DFT results

Formula & Symmetry & Case & Method & C$_Q$(⁴³Ca) [MHz] & Voronoi atomic spin population ρ [electrons] \\
\hline
GaN & - & calcium replacing gallium adjacent to tin replacing gallium, charge +1, spin 1/2, about C1 symmetry, nucleus: Ca with 5 N at 2.19 to 2.96 Å, part of the defect, 2.24 Å from the atom with the most spin & PBEsol on HSE06 geometries & -1.16 & 0.033 \\
alpha-Al$_2$O$_3$ & #167 & calcium replacing aluminum adjacent to zinc replacing aluminum, charge -1, spin 1/2, about C1 symmetry, nucleus: Ca with 6 O at 2.08 to 2.34 Å, part of the defect, 4.11 Å from the atom with the most spin & r2SCAN on HSE06 geometries & -4.69 & 0.014 \\